Tb2NiMnO6 in P21/c; r²SCAN+U; magnitude of e²qQ/h at the Mn site 9.92 MHz; highest Mn NQR frequency 2.85 MHz
LiCa2Rh3 in R-3m; r2SCAN; magnitude of e²qQ/h at the Ca site 0.975 MHz; highest Ca NQR frequency 0.209 MHz; principal EFG component V_zz at the Rh site 6.17 ×10²¹ V/m²; quadrupole asymmetry parameter for rhodium 0.13
Ba2Pt5Ge4 in Cmce; r2SCAN; magnitude of e²qQ/h at the Ge site 38.5 MHz; highest Ge NQR frequency 6.35 MHz
orthorhombic LaCuSnSeS2 in Cmcm; r2SCAN; magnitude of e²qQ/h at the Cu site 11.2 MHz; highest Cu NQR frequency 6.29 MHz; principal EFG component V_zz at the Sn site 2.89 ×10²¹ V/m²; quadrupole asymmetry parameter for tin 0.98; principal EFG component V_zz at the Se site -14.4 ×10²¹ V/m²; quadrupole asymmetry parameter for selenium 0.26
monoclinic cesium lithium tin selenide CsLiSnSe2 in C2/m; r²SCAN+rVV10; magnitude of e²qQ/h at the Li site 0.046 MHz; highest Li NQR frequency 0.023 MHz; principal EFG component V_zz at the Sn site -19.9 ×10²¹ V/m²; quadrupole asymmetry parameter for tin 0.07
Ba2VSe3F2 in Pnma; r2SCAN; magnitude of e²qQ/h at the V site 2.32 MHz; highest V NQR frequency 0.468 MHz; principal EFG component V_zz at the F site 0.42 ×10²¹ V/m²; quadrupole asymmetry parameter for fluorine 0.85
monoclinic magnesium cobalt manganese oxide MgCo2Mn4O12 in C2; r²SCAN+U+rVV10; magnitude of e²qQ/h at the Co site 36.7 MHz; highest Co NQR frequency 7.37 MHz
tetragonal lanthanum palladium indium arsenide La2Pd4InAs3 in P-4m2; r2SCAN; magnitude of e²qQ/h at the In site 268 MHz; highest In NQR frequency 44.6 MHz
CuAu-ordered InGaP2 in P-4m2; r2SCAN; magnitude of e²qQ/h at the Ga site 6.33 MHz; highest Ga NQR frequency 3.17 MHz; principal EFG component V_zz at the P site -1.43 ×10²¹ V/m²; quadrupole asymmetry parameter for phosphorus 0.60
Tl2TcBr4Cl2 in C2/m; r²SCAN+rVV10; magnitude of e²qQ/h at the Cl site 25.9 MHz; highest Cl NQR frequency 13.0 MHz
tetragonal Zr2CrIn intermetallic in P4/mmm; r2SCAN; magnitude of e²qQ/h at the Cr site 13.9 MHz; highest Cr NQR frequency 6.94 MHz; principal EFG component V_zz at the In site -1.38 ×10²¹ V/m²; quadrupole asymmetry parameter for indium 0.00; magnitude of e²qQ/h at the In site 25.8 MHz; highest In NQR frequency 4.30 MHz
rhombohedral Ti2GeC in R-3m; r2SCAN; magnitude of e²qQ/h at the Ge site 107 MHz; highest Ge NQR frequency 17.8 MHz; principal EFG component V_zz at the C site 0.11 ×10²¹ V/m²; quadrupole asymmetry parameter for carbon 0.00
monoclinic C16H16BrNO4 in Cc; r²SCAN+rVV10; magnitude of e²qQ/h at the Br site 557 MHz; highest Br NQR frequency 279 MHz
monoclinic potassium nickel plutonium sulfide K2Ni2PuS4 in C2/m; r2SCAN; magnitude of e²qQ/h at the Ni site 17.0 MHz; highest Ni NQR frequency 8.52 MHz
tetragonal calcium palladium copper silicide Ca2Pd3CuSi4 in P-4m2; r2SCAN; magnitude of e²qQ/h at the Cu site 4.19 MHz; highest Cu NQR frequency 2.10 MHz
orthorhombic Y3Sb2S in Immm; r²SCAN+rVV10; magnitude of e²qQ/h at the S site 2.41 MHz; highest S NQR frequency 1.20 MHz
tetragonal strontium magnesium gallium germanide SrMgGaGe2 in I-4m2; r2SCAN; magnitude of e²qQ/h at the Mg site 2.28 MHz; highest Mg NQR frequency 0.685 MHz; principal EFG component V_zz at the Ga site 1.83 ×10²¹ V/m²; quadrupole asymmetry parameter for gallium 0.00; magnitude of e²qQ/h at the Ga site 7.55 MHz; highest Ga NQR frequency 3.77 MHz
rhombohedral Ti2Pd2Sn intermetallic in R-3m; r2SCAN; magnitude of e²qQ/h at the Pd site 52.5 MHz; highest Pd NQR frequency 15.8 MHz; principal EFG component V_zz at the Sn site -6.83 ×10²¹ V/m²; quadrupole asymmetry parameter for tin 0.00
rhombohedral nickel hafnium sulfide NiHf3S6 in R-3; r2SCAN; magnitude of e²qQ/h at the S site 6.25 MHz; highest S NQR frequency 3.20 MHz
tetragonal Ta6MoCr intermetallic in I4/mmm; r2SCAN; magnitude of e²qQ/h at the Cr site 3.95 MHz; highest Cr NQR frequency 1.98 MHz
monoclinic BaAuGeTe3 in P2_1/m; r²SCAN+rVV10; magnitude of e²qQ/h at the Ge site 19.6 MHz; highest Ge NQR frequency 3.25 MHz
Ga2TiF6 in C2/m; r²SCAN+U+rVV10; magnitude of e²qQ/h at the Ti site 12.5 MHz; highest Ti NQR frequency 2.53 MHz
orthorhombic rubidium potassium palladium sulfide RbKPdS2 in Imm2; r²SCAN+rVV10; magnitude of e²qQ/h at the K site 2.30 MHz; highest K NQR frequency 1.20 MHz; principal EFG component V_zz at the S site -9.64 ×10²¹ V/m²; quadrupole asymmetry parameter for sulfur 0.34; magnitude of e²qQ/h at the S site 16.2 MHz; highest S NQR frequency 8.24 MHz
triclinic KC4O3SF9 in P-1; r²SCAN+rVV10; magnitude of e²qQ/h at the S site 4.36 MHz; highest S NQR frequency 2.18 MHz